PdAg (P-6m2) by DFT (PBEsol) → resistivity–mean free path product in the basal plane 7.553 10⁻¹⁶ Ω m², out-of-plane (c-axis) ρλ product 12.75 10⁻¹⁶ Ω m²
MgCuInSn (P3m1) by DFT (PBEsol) → resistivity–mean free path product in the basal plane 14.84 10⁻¹⁶ Ω m², out-of-plane (c-axis) ρλ product 16.29 10⁻¹⁶ Ω m², Poisson's ratio (Hill) 0.276, polycrystalline P-wave velocity 3.995 km/s, transverse elastic wave velocity in the polycrystal 2.224 km/s, elastic-constant Debye temperature T_D 264.6 K
SrPtAuIn (R3m) by DFT (r2SCAN) → resistivity–mean free path product in the basal plane 10.79 10⁻¹⁶ Ω m², out-of-plane (c-axis) ρλ product 30.25 10⁻¹⁶ Ω m²
Y2PdCd (P4/mmm) by BEEF-vdW → resistivity–mean free path product in the basal plane 13.92 10⁻¹⁶ Ω m², out-of-plane (c-axis) ρλ product 16.72 10⁻¹⁶ Ω m²